Compound & System & Method & Remark & Potential energy over the perfect crystal's (at the trajectory's highest frame) [eV] \\
\hline
indium gallium zinc oxide & PKA on the O sublattice, layered, Ga/Zn-ordered structure, axes b < a < c, bonded to 2 Ga and 2 Zn, 182-atom cell at 0 K, kicked along [1 -0.3 -0.75], 42° from pointing at a bonded neighbour, on a line that passes 0.3 Å from the O atom 2.6 Å ahead, one trajectory after a recoil of 24.8 eV & r²SCAN & not checked against measurements; may be off, as a trajectory didn't conserve energy well; may depend on the k-points and the cell's size & 16.39 \\